Simulation summary

We ran LAK on r2SCAN geometries on an O atom (bonded to 1 Ga and 2 Zn; 3.04 Å from the defect) at an O vacancy holding one H (charge -1; as H on metal; the missing O was bonded to 1 In, 1 Ga and 2 Zn; nearest metals Ga at 1.9 Å, Zn at 2.0 Å, In at 2.2 Å, Zn at 2.7 Å and Ga at 3.5 Å) in a-InGaZnO4 at a low density of 5.53 g/cm³ (remark: such values missed their lab check; a learned potential made the glass; it may ionize in a larger cell; metals trap two of the electrons, and in HSE06 such forms are almost never as stable as charge +1) and found that its C_Q (e²qQ/h) of ¹⁷O is 4.12 MHz.